Relaxed structures from a DFT study of interstitial O near the interface of amorphous HfO2 on amorphous InGaZnO4

They can include metastable forms and reference structures, such as a clean host or a free molecule. Learned potentials proposed many of the starting structures, and made any amorphous part.

A periodic cell (Ga20Hf40In20O161Zn20, charge +2), relaxed in r2SCAN:
261
Lattice="11 0 0 0 11 0 0 0 26.3517" pbc="T T T"
O 7.836 1.038 0.065
O 6.013 8.381 0.112
In 1.732 9.344 0.234
O 4.379 5.553 0.324
O 5.165 0.096 0.437
Ga 0.924 4.379 0.725
O 3.405 8.205 0.74
In 9.507 2.217 0.877
O 10.401 5.661 0.949
Zn 5.226 2.038 1.004
O 0.174 8.04 1.097
O 7.582 9.78 1.542
O 4.473 5.205 1.626
O 7.187 5.487 1.651
Zn 6.984 7.6 1.65
In 4.84 9.607 1.817
O 0.733 10.362 1.817
In 1.875 1.094 1.909
In 9.684 9.64 1.853
O 0.757 2.9 1.98
O 1.864 5.48 1.979
Zn 7.262 0.634 2.053
O 3.651 2.167 2.195
Ga 8.975 5.53 2.304
O 8.784 7.484 2.346
O 6.634 2.473 2.353
Ga 0.515 6.768 2.406
O 9.241 0.862 2.606
O 9.204 3.674 2.644
In 3.431 6.913 2.602
Zn 6.149 4.303 2.769
O 3.173 10.431 2.839
Zn 3.06 3.856 2.927
O 5.355 7.806 2.854
O 1.717 7.884 3.263
O 5.842 10.917 3.375
Ga 1.501 9.711 3.606
Zn 4.189 0.955 3.73
O 10.412 5.928 3.671
In 0.113 3.858 3.8
Zn 8.098 2.519 3.867
O 4.679 4.428 3.903
O 10.309 9.366 3.92
O 1.2 0.655 4.099
O 7.659 5.975 4.543
In 9.14 7.637 4.549
In 10.161 0.437 4.614
O 2.002 4.087 4.554
O 3.67 6.763 4.828
In 5.833 7.197 4.829
Ga 6.824 10.397 4.824
O 7.311 8.679 4.985
O 8.152 0.675 5.226
O 10.206 2.651 5.203
O 6.907 3.163 5.26
O 3.709 1.72 5.429
O 2.072 9.462 5.437
In 3.652 4.721 5.68
Ga 7.246 4.816 5.929
Ga 2.97 7.98 6.033
In 2.003 0.623 6.12
Zn 5.413 2.144 6.077
O 5.947 0.067 6.318
O 5.636 5.648 6.377
O 9.904 7.538 6.502
O 10.955 10.748 6.499
O 4.729 8.427 6.655
Zn 0.396 8.802 6.791
Ga 10.606 3.071 6.96
Ga 7.713 0.988 7.077
O 1.827 7.392 7.323
O 0.055 4.779 7.445
O 8.316 4.913 7.439
Ga 4.85 10.105 7.447
O 0.973 1.935 7.62
Ga 9.741 6.11 7.609
O 3.247 4.479 7.666
O 3.133 10.712 7.722
O 6.399 2.189 7.777
O 9.157 2.174 7.759
Zn 5.514 6.978 7.79
Zn 1.71 5.621 8.136
O 8.432 10.604 8.07
In 10.378 0.392 8.439
O 7.181 7.268 8.705
O 0.581 9.515 8.829
In 7.777 3.454 8.936
O 5.712 10.359 9.043
Zn 2.003 2.279 9.172
Ga 4.183 4.516 9.341
O 4.5 6.424 9.323
O 10.25 6.68 9.35
In 7.566 9.183 9.262
Ga 2.354 9.992 9.26
Zn 5.498 1.374 9.437
O 3.921 2.649 9.574
O 6.084 4.458 10.049
O 3.612 8.88 9.992
O 2.37 5.406 10.141
Ga 10.881 8.34 10.092
O 2.127 0.457 10.293
O 7.159 1.937 10.304
O 10.089 0.937 10.403
O 8.984 3.964 10.606
In 6.335 6.578 10.577
Ga 3.131 7.136 10.581
O 9.259 9.051 10.616
Ga 9.615 5.685 10.79
O 1.343 2.756 10.958
Ga 4.919 9.822 11.024
O 1.375 7.906 11.096
O 6.476 8.754 11.103
O 5.037 0.651 11.264
In 8.323 0.635 11.371
Zn 0.63 0.591 11.565
In 3.365 1.83 11.575
O 8.179 6.438 11.642
Zn 6.767 3.339 11.72
Ga 1.691 4.408 11.664
O 10.975 5.199 11.923
O 4.541 6.774 11.936
O 3.509 3.925 12.113
In 9.848 3.224 12.456
In 8.582 8.444 12.571
O 0.245 9.935 12.568
O 4.263 9.479 12.753
O 7.923 2.157 12.895
Ga 4.461 5.219 12.9
Ga 1.031 8.317 12.977
O 8.065 10.494 13.037
O 10.767 1.545 13.19
O 6.195 4.537 13.161
O 2.643 0.997 13.326
O 1.998 6.673 13.45
O 10.374 7.469 13.384
Zn 5.501 8.235 13.407
O 1.182 3.907 13.588
Zn 7.763 5.801 13.736
O 7.195 7.63 13.856
O 9.372 4.589 14.003
Zn 10.255 10.711 13.962
Hf 0.208 5.707 14.137
Zn 3.267 10.3 14.146
Hf 1.42 2.106 14.455
Hf 7.42 0.96 14.626
O 4.242 5.48 14.729
O 1.848 8.845 14.724
O 5.653 2.244 15.049
O 4.703 8.196 15.246
Hf 2.981 7.102 15.258
Hf 5.681 4.221 15.381
O 8.964 10.874 15.405
O 0.665 0.306 15.516
O 8.424 2.352 15.726
O 7.338 5.22 15.711
O 6.081 10.815 15.706
O 2.872 2.598 15.827
O 1.636 5.628 15.834
O 0.085 2.792 15.918
O 10.188 6.007 15.922
O 3.352 10.699 16.052
Hf 9.188 4.253 16.204
Hf 4.512 1.245 16.492
Hf 10.003 1.153 16.578
Hf 5.822 9.019 16.721
Hf 1.297 9.718 16.693
O 7.504 8.039 16.918
O 2.394 7.838 17.119
O 10.799 8.25 17.126
O 5.373 4.269 17.314
Hf 0.594 6.399 17.445
Hf 1.762 3.347 17.454
O 10.877 4.324 17.654
O 5.062 7.38 17.847
O 10.467 10.591 17.832
O 5.845 1.445 18.008
O 8.303 4.605 17.979
Hf 6.764 6.101 18.091
Hf 9.037 8.747 18.125
O 3.465 2.257 18.234
O 9.327 1.987 18.302
O 2.245 10.234 18.334
O 2.108 5.131 18.547
O 5.104 9.888 18.494
O 1.021 1.952 18.617
O 7.959 10.396 18.56
Hf 3.537 8.477 18.968
Hf 5.221 3.201 19.092
O 8.116 7.168 19.176
Hf 9.819 3.793 19.313
O 10.588 6.097 19.328
Hf 9.647 0.43 19.631
Hf 2.533 0.828 19.628
Hf 6.303 0.223 19.709
O 5.856 5.288 19.671
O 1.664 7.748 19.674
O 9.972 8.859 19.982
O 6.829 2.489 20.137
O 4.544 1.245 20.339
Hf 1.386 5.738 20.367
O 0.486 0.15 20.599
O 8.645 4.792 20.579
O 4.277 7.589 20.627
O 2.973 9.904 20.596
O 4.132 3.824 20.694
O 0.436 4.004 20.722
O 9.67 2.204 20.766
O 8.09 0.163 20.917
Hf 9.261 6.726 20.896
Hf 0.8 9.098 21.016
O 2.255 1.967 21.343
O 5.96 9.921 21.426
Hf 4.683 5.698 21.493
Hf 7.513 3.524 21.702
O 0.172 7.012 21.759
Hf 0.371 2.208 21.852
O 7.863 7.831 21.851
O 2.562 5.934 21.978
Hf 4.12 2.289 22.207
Hf 4.161 9.23 22.205
O 6.496 5.207 22.284
Hf 7.875 9.793 22.392
O 2.075 8.671 22.6
O 10.028 9.549 22.576
O 3.994 0.219 22.82
O 6.141 2.398 22.848
O 8.957 5.703 22.897
O 4.144 4.257 23.071
O 5.062 7.405 23.1
O 8.68 2.918 23.241
Hf 1.539 6.941 23.44
O 0.609 0.812 23.452
O 0.386 3.391 23.503
Hf 7.241 6.739 23.527
O 8.492 0.129 24.01
O 7.228 8.753 24.12
O 3.264 2.169 24.242
Hf 9.713 4.405 24.306
Hf 10.385 10.425 24.359
O 6.103 0.273 24.526
O 3.911 9.293 24.533
Hf 7.283 1.977 24.556
O 0.085 6.036 24.606
O 2.973 6.302 24.74
Hf 4.11 0.284 24.843
O 5.816 5.809 24.905
O 0.601 8.651 24.885
Hf 1.164 2.079 25.009
Hf 4.004 4.16 24.99
Hf 4.545 7.489 25.236
O 8.44 6.36 25.301
O 8.26 3.571 25.613
O 5.546 2.962 25.655
Hf 7.241 10.022 25.777
O 10.737 0.865 25.899
O 10.759 3.415 25.931
Hf 10.14 7.305 25.858
O 9.268 9.272 25.902
O 2.28 3.68 25.995
O 2.359 0.421 26.078
Zn 7.069 4.982 26.148

A periodic cell (Ga20Hf40In20O161Zn20), relaxed in r2SCAN:
261
Lattice="11 0 0 0 11 0 0 0 26.3517" pbc="T T T"
O 7.893 1.112 0.044
O 6.037 8.384 0.118
In 1.705 9.312 0.22
O 5.226 0.057 0.46
O 4.344 5.682 0.491
Ga 0.684 4.297 0.578
O 10.169 5.535 0.72
O 3.409 8.25 0.687
Zn 5.299 2.002 1.001
In 9.602 2.048 0.951
O 0.076 8.013 1.107
O 1.616 5.726 1.429
O 7.643 9.793 1.498
Zn 6.968 7.443 1.564
O 7.156 5.379 1.685
In 4.862 9.52 1.793
In 1.909 1.049 1.87
O 0.686 2.827 1.89
In 9.685 9.568 1.859
O 0.771 10.294 1.863
Zn 7.281 0.582 2.099
O 3.715 2.062 2.209
Ga 8.978 5.474 2.195
In 3.672 6.555 2.289
O 8.741 7.424 2.343
O 6.632 2.372 2.43
Ga 0.571 6.945 2.509
O 9.291 0.783 2.666
O 9.253 3.642 2.651
O 2.052 5.092 2.732
O 5.378 7.716 2.804
O 3.239 10.414 2.811
Zn 6.292 4.175 2.991
O 1.997 7.847 3.129
Zn 3.229 3.521 3.245
O 5.897 10.764 3.41
O 4.639 4.842 3.642
O 10.479 5.918 3.578
Ga 1.668 9.643 3.573
Zn 4.295 0.816 3.721
In 0.235 3.864 3.756
Zn 8.247 2.463 3.916
O 10.339 9.254 3.921
O 1.26 0.636 4.082
In 9.111 7.578 4.524
In 10.235 0.348 4.599
O 7.669 5.955 4.557
O 2.063 3.791 4.81
In 5.807 7.153 4.772
Ga 6.884 10.351 4.874
O 3.676 6.833 4.967
O 6.847 3.253 5.082
O 7.306 8.618 5.052
O 8.214 0.664 5.237
O 10.238 2.668 5.152
O 3.814 1.659 5.369
O 2.097 9.463 5.433
In 3.657 4.861 5.673
Ga 7.275 4.809 5.941
In 2.053 0.656 6.087
Zn 5.478 2.152 6.055
Ga 3.015 8.043 6.143
O 6.021 0.084 6.347
O 5.656 5.614 6.384
O 9.944 7.514 6.464
O 10.995 10.752 6.498
O 4.768 8.483 6.737
Zn 0.4 8.81 6.779
Ga 10.671 3.077 6.907
Ga 7.766 0.989 7.092
O 0.096 4.785 7.434
O 8.356 4.915 7.428
O 1.833 7.449 7.404
Ga 4.895 10.16 7.485
O 1.024 1.942 7.6
Ga 9.784 6.114 7.599
O 9.223 2.188 7.736
O 6.486 2.257 7.713
O 3.269 4.508 7.665
O 3.16 10.745 7.711
Zn 5.575 6.998 7.767
O 8.488 10.61 8.081
Zn 1.736 5.645 8.158
In 10.428 0.423 8.441
O 7.225 7.285 8.707
O 0.607 9.558 8.839
In 7.828 3.47 8.934
O 5.764 10.427 9.059
Zn 2.042 2.312 9.162
Ga 4.218 4.549 9.32
O 4.53 6.459 9.294
O 10.29 6.702 9.334
In 7.578 9.21 9.271
Ga 2.389 10.019 9.259
Zn 5.517 1.407 9.447
O 3.954 2.683 9.571
O 6.113 4.483 10.036
O 3.655 8.924 10.001
O 2.407 5.429 10.145
Ga 10.911 8.368 10.088
O 2.159 0.49 10.284
O 7.198 1.966 10.277
O 10.11 0.954 10.407
O 9.062 3.985 10.568
In 6.348 6.605 10.576
Ga 3.168 7.169 10.569
O 9.283 9.055 10.616
Ga 9.65 5.713 10.777
O 1.354 2.781 10.942
O 1.407 7.932 11.085
O 6.496 8.783 11.097
Ga 4.934 9.862 11.106
O 5.078 0.689 11.32
In 8.332 0.652 11.361
Zn 0.661 0.624 11.565
In 3.397 1.846 11.579
O 8.2 6.442 11.623
Zn 6.742 3.326 11.709
Ga 1.71 4.427 11.658
O 0.007 5.239 11.915
O 4.556 6.766 11.906
O 3.507 3.929 12.139
In 9.864 3.239 12.435
In 8.58 8.452 12.562
O 0.278 9.959 12.557
O 4.226 9.43 12.776
O 7.928 2.172 12.879
Ga 4.465 5.238 12.897
Ga 1.056 8.338 12.971
O 8.062 10.506 13.019
O 6.186 4.53 13.144
O 10.774 1.564 13.186
O 2.635 1.013 13.319
O 2.012 6.695 13.447
O 10.39 7.498 13.37
Zn 5.503 8.247 13.476
O 1.179 3.921 13.585
Zn 7.757 5.789 13.708
O 7.205 7.619 13.835
Zn 10.272 10.725 13.949
O 9.385 4.604 13.974
Hf 0.217 5.73 14.128
Zn 3.28 10.323 14.155
Hf 1.426 2.125 14.46
Hf 7.411 0.968 14.612
O 4.251 5.516 14.724
O 1.844 8.861 14.734
O 5.642 2.254 15.05
Hf 2.98 7.134 15.27
O 4.696 8.221 15.31
Hf 5.664 4.231 15.393
O 8.962 10.883 15.375
O 0.666 0.32 15.505
O 8.419 2.359 15.698
O 7.334 5.201 15.66
O 6.084 10.832 15.715
O 2.872 2.624 15.837
O 1.633 5.656 15.826
O 0.081 2.801 15.913
O 10.182 6.019 15.904
O 3.345 10.736 16.055
Hf 9.177 4.268 16.182
Hf 4.512 1.269 16.514
Hf 9.992 1.162 16.558
Hf 1.286 9.737 16.706
Hf 5.823 9.044 16.766
O 7.495 8.043 16.906
O 2.382 7.856 17.132
O 10.786 8.262 17.115
O 5.367 4.269 17.324
Hf 0.579 6.415 17.441
Hf 1.748 3.356 17.47
O 10.865 4.339 17.642
O 10.461 10.603 17.803
O 8.284 4.614 17.941
O 5.066 7.403 17.893
O 5.832 1.47 18.03
Hf 6.715 6.101 18.135
Hf 9.015 8.749 18.117
O 9.299 1.979 18.27
O 3.447 2.279 18.256
O 2.231 10.264 18.34
O 5.078 9.918 18.514
O 7.929 10.394 18.535
O 1.003 1.974 18.632
O 2.088 5.145 18.551
Hf 3.518 8.498 18.999
Hf 5.189 3.215 19.148
O 8.082 7.185 19.184
Hf 9.795 3.776 19.283
O 10.557 6.134 19.303
Hf 9.64 0.416 19.617
Hf 6.28 0.246 19.733
Hf 2.53 0.84 19.672
O 5.804 5.287 19.683
O 1.632 7.771 19.676
O 9.946 8.928 19.956
O 6.816 2.517 20.158
O 4.533 1.272 20.366
Hf 1.346 5.765 20.367
O 8.598 4.784 20.506
O 0.483 0.157 20.588
O 4.229 7.586 20.64
O 2.969 9.922 20.605
O 9.676 2.192 20.711
O 0.388 4.033 20.709
O 4.124 3.825 20.783
O 8.076 0.166 20.901
Hf 9.219 6.694 20.894
Hf 0.759 9.117 21.025
O 2.236 1.985 21.377
O 5.947 9.917 21.42
Hf 4.622 5.716 21.576
Hf 7.502 3.565 21.723
O 0.122 7.014 21.742
Hf 0.339 2.236 21.855
O 7.867 7.827 21.852
O 2.509 5.926 21.983
Hf 4.146 9.219 22.245
Hf 4.091 2.332 22.314
O 6.451 5.209 22.272
Hf 7.854 9.777 22.373
O 2.047 8.68 22.592
O 10.037 9.526 22.551
O 4.009 0.217 22.837
O 8.88 5.615 22.824
O 6.136 2.44 22.868
O 5.02 7.38 23.077
O 8.744 2.835 23.163
O 4.097 4.275 23.217
O 0.563 0.793 23.422
Hf 1.494 6.955 23.446
O 0.398 3.388 23.497
Hf 7.159 6.741 23.543
O 8.487 0.119 23.989
O 7.137 8.805 24.079
O 3.22 2.101 24.284
Hf 9.635 4.408 24.27
Hf 10.362 10.381 24.352
Hf 7.332 1.992 24.52
O 3.93 9.266 24.522
O 6.099 0.343 24.561
O 0.037 6.003 24.559
O 2.898 6.329 24.724
Hf 4.115 0.243 24.863
O 5.806 5.849 24.889
O 0.592 8.607 24.877
Hf 1.165 2.014 24.964
Hf 3.916 4.336 25.182
O 8.389 6.489 25.192
Hf 4.52 7.413 25.339
O 8.073 3.726 25.395
O 5.476 3.076 25.765
O 10.593 3.228 25.842
Hf 10.079 7.263 25.817
O 9.247 9.253 25.841
Hf 7.235 10.036 25.769
O 10.824 0.711 25.926
O 2.143 3.672 25.955
O 2.394 0.38 26.122
Zn 6.704 4.793 26.257

A periodic cell (Ga20Hf40In20O161Zn20, charge -1, net moment 1 μB), relaxed in r2SCAN:
261
Lattice="11 0 0 0 11 0 0 0 26.3517" pbc="T T T"
O 7.85 0.983 0.012
O 6.066 8.367 0.102
In 1.742 9.386 0.16
O 5.267 0.05 0.447
O 4.168 5.956 0.479
O 5.209 4.072 0.599
Ga 0.865 4.341 0.719
O 3.42 8.339 0.705
Zn 5.241 2.05 0.92
In 9.486 2.131 0.852
O 10.409 5.641 0.97
O 0.269 7.986 1.064
O 7.625 9.74 1.573
O 7.264 5.576 1.718
Zn 7.048 7.619 1.666
In 4.82 9.602 1.829
O 0.77 10.314 1.823
In 1.903 1.055 1.911
In 9.727 9.609 1.856
Zn 7.248 0.583 2.044
O 0.766 2.849 1.972
O 1.85 5.361 2.008
O 3.679 2.128 2.224
O 6.633 2.411 2.369
Ga 9.011 5.54 2.35
In 3.574 6.703 2.391
Ga 0.608 6.756 2.416
O 8.888 7.527 2.378
Zn 6.01 4.26 2.467
O 9.275 0.814 2.583
O 9.23 3.663 2.661
O 5.377 7.797 2.811
Zn 2.986 3.788 2.858
O 3.193 10.437 2.884
O 1.894 7.821 3.193
O 5.847 10.871 3.412
O 4.524 4.914 3.468
Ga 1.557 9.634 3.586
Zn 4.234 0.946 3.739
O 10.485 5.923 3.687
Zn 8.023 2.571 3.807
In 0.142 3.842 3.784
O 10.408 9.357 3.946
O 1.224 0.658 4.096
In 10.187 0.457 4.579
O 2.041 3.995 4.577
O 7.751 6.014 4.57
In 9.194 7.66 4.552
In 5.862 7.187 4.747
Ga 6.853 10.398 4.843
O 3.707 6.849 4.912
O 7.337 8.678 5.004
O 8.181 0.69 5.225
O 10.249 2.659 5.215
O 6.843 3.209 5.212
O 3.748 1.73 5.43
In 3.692 4.813 5.53
O 2.062 9.456 5.453
Ga 7.3 4.823 5.897
In 2.017 0.646 6.092
Zn 5.42 2.169 6.123
Ga 3.019 8.03 6.099
O 5.991 0.097 6.34
O 5.669 5.635 6.305
O 9.952 7.561 6.511
O 10.964 10.785 6.499
O 4.769 8.485 6.709
Zn 0.427 8.842 6.77
Ga 10.65 3.084 6.955
Ga 7.744 1.008 7.07
O 0.094 4.796 7.442
O 8.35 4.928 7.426
O 1.863 7.447 7.393
Ga 4.882 10.155 7.473
O 1.007 1.95 7.63
O 3.322 4.51 7.564
Ga 9.778 6.124 7.599
Zn 5.561 6.981 7.724
O 3.148 10.744 7.716
O 6.452 2.224 7.773
O 9.195 2.196 7.765
Zn 1.778 5.625 8.067
O 8.455 10.628 8.081
In 10.401 0.416 8.439
O 7.199 7.289 8.69
O 0.602 9.552 8.84
In 7.804 3.473 8.933
O 5.738 10.402 9.062
Zn 2.032 2.285 9.181
Ga 4.217 4.537 9.257
O 4.519 6.448 9.255
O 10.261 6.699 9.341
In 7.564 9.209 9.259
Ga 2.385 10.009 9.255
Zn 5.516 1.391 9.456
O 3.937 2.685 9.567
O 6.104 4.482 10.01
O 3.639 8.906 10.005
O 2.407 5.396 10.102
Ga 10.901 8.354 10.078
O 2.162 0.472 10.299
O 7.19 1.968 10.312
O 10.106 0.937 10.413
Ga 3.154 7.141 10.533
O 9.046 3.971 10.582
In 6.333 6.6 10.552
O 9.275 9.053 10.61
Ga 9.641 5.699 10.779
O 1.339 2.762 10.958
O 1.394 7.902 11.077
O 6.495 8.774 11.098
Ga 4.924 9.842 11.1
O 5.064 0.671 11.316
In 8.331 0.645 11.375
Zn 0.656 0.598 11.567
In 3.395 1.841 11.584
Ga 1.708 4.42 11.635
O 8.186 6.432 11.615
Zn 6.76 3.322 11.719
O 0.012 5.232 11.905
O 4.541 6.746 11.873
O 3.487 3.918 12.157
In 9.886 3.225 12.436
In 8.575 8.439 12.551
O 0.281 9.941 12.569
O 4.232 9.414 12.782
O 7.945 2.16 12.904
Ga 4.462 5.232 12.885
Ga 1.055 8.315 12.965
O 8.079 10.493 13.036
O 6.182 4.524 13.132
O 10.778 1.539 13.19
O 2.644 1 13.326
O 2.01 6.682 13.45
O 10.385 7.48 13.365
Zn 5.514 8.252 13.494
O 1.159 3.904 13.582
Zn 7.762 5.776 13.697
O 7.208 7.606 13.835
O 9.389 4.593 13.972
Zn 10.277 10.707 13.966
Hf 0.219 5.715 14.13
Zn 3.279 10.306 14.159
Hf 1.426 2.111 14.458
Hf 7.431 0.963 14.632
O 4.258 5.517 14.714
O 1.845 8.847 14.739
O 5.659 2.256 15.048
Hf 2.979 7.125 15.276
O 4.696 8.21 15.322
Hf 5.666 4.231 15.393
O 8.981 10.884 15.4
O 0.677 0.312 15.524
O 7.343 5.187 15.649
O 8.432 2.351 15.729
O 6.088 10.822 15.709
O 2.878 2.628 15.82
O 1.637 5.638 15.831
O 0.087 2.8 15.908
O 10.189 6.012 15.905
O 3.353 10.724 16.06
Hf 9.181 4.264 16.191
Hf 4.512 1.269 16.5
Hf 10.015 1.164 16.59
Hf 1.292 9.72 16.719
Hf 5.816 9.044 16.782
O 7.499 8.07 16.91
O 2.384 7.839 17.137
O 10.789 8.254 17.123
O 5.371 4.271 17.325
Hf 1.751 3.355 17.456
Hf 0.584 6.405 17.454
O 10.866 4.331 17.644
O 10.456 10.592 17.831
O 8.291 4.627 17.95
O 5.073 7.395 17.911
O 5.818 1.451 18.011
Hf 9.022 8.757 18.129
O 3.448 2.288 18.24
Hf 6.722 6.102 18.163
O 9.318 1.994 18.298
O 2.238 10.239 18.347
O 2.093 5.141 18.547
O 5.088 9.906 18.537
O 1.01 1.935 18.573
O 7.94 10.406 18.561
Hf 3.53 8.484 19.041
Hf 5.187 3.205 19.139
O 8.092 7.185 19.183
Hf 9.802 3.81 19.308
O 10.568 6.112 19.314
Hf 9.626 0.434 19.64
Hf 6.28 0.248 19.75
Hf 2.535 0.835 19.654
O 5.837 5.269 19.705
O 1.643 7.763 19.689
O 9.959 8.868 19.968
O 6.842 2.495 20.083
O 4.531 1.283 20.337
Hf 1.371 5.761 20.38
O 0.469 0.159 20.588
O 8.618 4.807 20.551
O 2.974 9.931 20.624
O 0.417 4.019 20.696
O 4.237 7.562 20.667
O 9.657 2.215 20.753
O 4.127 3.848 20.777
O 8.083 0.152 20.93
Hf 9.235 6.733 20.919
Hf 0.752 9.117 21.053
O 2.23 1.996 21.322
O 5.942 9.92 21.432
Hf 4.649 5.708 21.615
Hf 7.489 3.526 21.69
O 0.155 6.997 21.751
O 7.83 7.829 21.838
Hf 0.349 2.23 21.863
O 2.53 5.894 22.004
Hf 4.072 2.358 22.304
O 6.493 5.189 22.296
Hf 4.135 9.268 22.306
Hf 7.805 9.777 22.417
O 10.069 9.507 22.537
O 2.064 8.664 22.599
O 6.147 2.321 22.719
O 4.047 0.26 22.834
O 8.95 5.7 22.878
O 5.087 7.443 23.114
O 8.646 2.919 23.214
O 4.197 4.26 23.251
O 0.547 0.808 23.417
O 0.317 3.395 23.505
Hf 1.507 6.938 23.466
Hf 7.228 6.705 23.573
O 8.554 0.128 23.946
O 3.015 2.088 24.117
O 7.396 8.67 24.158
Hf 9.609 4.399 24.339
Hf 10.384 10.396 24.332
O 6.19 0.026 24.395
Hf 7.231 1.863 24.48
O 3.916 9.344 24.541
O 0.075 5.996 24.618
O 2.962 6.333 24.689
Hf 4.19 0.431 24.86
O 5.832 5.863 24.928
O 0.602 8.603 24.854
Hf 1.149 2.076 24.976
Hf 4.025 4.398 25.25
O 5.295 2.32 25.27
O 8.485 6.244 25.308
Hf 4.548 7.521 25.312
O 8.093 3.515 25.562
Hf 7.266 9.961 25.804
O 10.777 0.787 25.898
O 10.667 3.38 25.94
Hf 10.155 7.267 25.877
O 9.312 9.241 25.929
O 2.236 3.712 25.973
O 2.415 0.455 26.114
Zn 6.988 4.96 26.243
